Task: estimate the GGA-PBEsol result for In4AlAs2NSb2 [No. 8] (remark: doubtful: the cell and its end members may not have kept one structure).
Answer: excess enthalpy over a mechanical mixture of Cm In4AlAs3Sb2 and Cm In4AlN3Sb2 74.20 meV/atom